| crystal | space group | case | method | remark | result |
|---|---|---|---|---|---|
| tetragonal HfSiO4 | I4_1/amd, No. 141 | phosphorus dopant on a silicon site, defect charge 0, electron spin 1/2, point symmetry ~C2 | hybrid DFT (HSE06) | this charge is never the stable one | net spin on all the Hf atoms 0.04 electrons; net spin on all the O atoms 0.47 electrons; net spin on all the P atoms 0.48 electrons; net spin on all the Si atoms 0.01 electrons |
| H2 on the mixed cobalt/silicon-terminated CoSi (100) surface | - | - | rev-vdW-DF2 | this method missed its lab check | adsorption energy (negative if bound) -0.66 eV |